Calculated properties

Xe/graphene (one Xe atom, pristine free-standing sheet) / transition-state theory on RPBE-D3(0) on r²SCAN+rVV10 geometries (remark: not checked against measurements; bonds of the sheet break open; rough, by a factor of ten or more; no tunnelling) / log10 of the rate of crossing the barrier through the sheet in s⁻¹ (per opening, from the gas at 1 bar, 25 °C): -317.0 / log10 of the rate of crossing the barrier through the sheet in s⁻¹ (per opening, from the gas at 1 bar, 400 °C): -137.4
single Ne atom on a freestanding 1H-MoS2 monolayer with one S vacancy in the top surface / transition-state theory on RPBE-D3(0) on r²SCAN+rVV10 geometries (remark: not checked against measurements; rough, by a factor of ten or more; no tunnelling) / log10 of the rate of crossing the barrier through the sheet in s⁻¹ (per opening, from the gas at 1 bar, 25 °C): -140.8 / log10 of the rate of crossing the barrier through the sheet in s⁻¹ (per opening, from the gas at 1 bar, 400 °C): -59.1